Computed values

When ScTiSn in P4/nmm, no. 129 is calculated with r²SCAN, the D(EF) is 0.63 per eV per atom. When Ag2AlGeTe4 in Pmn21, no. 31 is calculated with r²SCAN+rVV10, the D(EF) is 0.21 per eV per atom. We ran r²SCAN on Eu2Pt3CuSi4 in P-4m2, no. 115 and found that its D(EF) is 0.63 per eV per atom. We ran r²SCAN on Y2Rh5Al2Sn in P4/mbm and found that its D(EF) is 0.15 per eV per atom. When antiperovskite Sm3TlC is calculated with r²SCAN, the D(EF) is 0.18 per eV per atom. When Ca2Ni6SiB in R-3m, no. 166 is calculated with r²SCAN, the D(EF) is 0.45 per eV per atom. We ran r²SCAN+rVV10 on Cr4SnTe8 in R-3m, no. 166 and found that its D(EF) is 0.37 per eV per atom. We ran r²SCAN on ScNb2Pt9 in P4/mmm, no. 123 and found that its D(EF) is 0.63 per eV per atom.